Computed values

Formula  Symmetry  Method  Remark  Result
Li(110)/HoRh(110) interface  -  r2SCAN+rVV10  -  work of interfacial separation 1.87 J/m²; shortest interatomic distance across the interface 2.75 Å; contact potential across the interface -0.303 eV
I-42m Cu2HgSiTe4(110) on Pn-3m Cu2O(110)  -  r2SCAN+rVV10  -  shortest interatomic distance across the interface 2.01 Å
P4/mbm V3B2(100) on I4/mmm SnF4(001)  -  r2SCAN+rVV10  -  shortest interatomic distance across the interface 1.99 Å; interfacial dipole energy -2.49 eV
film of NiF2(101) on Ta2O5(100)  -  r2SCAN+rVV10 with HSE06 band edges  -  valence-band offset (NiF2 minus Ta2O5) 0.176 eV; conduction-band offset (NiF2 minus Ta2O5) 1.48 eV
Fe(110)–baddeleyite-structured HfO2(111) interface  -  r2SCAN+rVV10  this method failed a lab check: a work of adhesion's change between two substrates  work of separation (WoS) 1.70 J/m²; Wad (capped at 2γ_metal) 1.70 J/m²; wetting angle θ 114 degrees
Hf(0001)/SrGa4O7(100) interface  -  r2SCAN+rVV10  -  shortest interatomic distance across the interface 2.08 Å; interfacial dipole energy -0.100 eV
AlGeSe  R-3m  HSE  -  theoretical band-gap energy 1.4 eV
film of PbSe(110) on KAs(001)  -  r2SCAN+rVV10 with HSE06 band edges  -  valence-band offset (PbSe minus KAs) -0.535 eV; conduction-band offset (PbSe minus KAs) -1.57 eV
V(110)/trigonal La2O3(0001) interface  -  r2SCAN+rVV10  -  shortest interatomic distance across the interface 1.99 Å; interfacial dipole energy 2.86 eV
Ta4GaC3  P63/mmc  r²SCAN  -  net magnetization 0.0 μB per atom
Zr(10-10)/LaBO3(101) interface  -  r2SCAN+rVV10  -  shortest interatomic distance across the interface 2.35 Å; interfacial dipole energy 2.08 eV
Pb(111)–MgF2(101) interface  -  r2SCAN+rVV10  this method failed a lab check: a work of adhesion's change between two substrates  work of separation (WoS) 0.300 J/m²; Wad (capped at 2γ_metal) 0.299 J/m²; wetting angle θ 111 degrees
TiN(100)/CaMg2Bi2(10-11) interface  -  r2SCAN+rVV10  -  shortest interatomic distance across the interface 2.15 Å; interfacial dipole energy -0.423 eV
PtSe2/PdSe2 vdW heterojunction  -  r2SCAN+rVV10 with HSE06 band edges  this method failed a lab check: barrier for holes  valence-band offset (PdSe2 minus PtSe2) -0.147 eV
Al6Ge5(11-20)/YOF(0001) interface  -  r2SCAN+rVV10  -  work of interfacial separation 0.480 J/m²; shortest interatomic distance across the interface 1.85 Å; interfacial dipole energy 1.59 eV
Ti6O(10-10)/hexagonal MoTe2(0001) stack  -  r2SCAN+rVV10 with HSE06 band edges  this method failed a lab check: a barrier's change between two metals on one substrate  barrier height ΦBn 0.411 eV; barrier height ΦBp 0.797 eV
Fd-3m Si(110) on Pa-3 RuTe2(110)  -  r2SCAN+rVV10 with HSE06 band edges  -  valence-band offset (Si minus RuTe2) 0.729 eV; conduction-band offset (Si minus RuTe2) 1.14 eV
TiC(100)/Te2SO7(010) stack  -  r2SCAN+rVV10 with HSE06 band edges  this method failed a lab check: a barrier's change between two metals on one substrate  barrier height ΦBn 0.383 eV; barrier height ΦBp 4.44 eV
ZrRu(110)/SrO2(001) interface  -  r2SCAN+rVV10  this method failed a lab check: work of separation  work of interfacial separation 6.68 J/m²
AlOCl/WSTe vdW heterojunction  -  r2SCAN+rVV10 with HSE06 band edges  -  conduction-band offset (AlOCl minus WSTe) 1.52 eV
PtTe(0001)/Ge(111) interface  -  r2SCAN+rVV10  this method failed a lab check: work of separation  work of interfacial separation 1.43 J/m²
NiSi2(111)/TiS2(0001) interface  -  r2SCAN+rVV10  -  shortest interatomic distance across the interface 2.31 Å; interfacial dipole energy -1.04 eV
Rh2ZrSi  Cmcm  r²SCAN  -  cell volume per atom 15 Å³ per atom
CuBS2(110)/Na2HgO2(001) interface, coincidence cell 2  -  r2SCAN+rVV10  -  work of interfacial separation 0.252 J/m²; shortest interatomic distance across the interface 2.77 Å; interfacial dipole energy 0.446 eV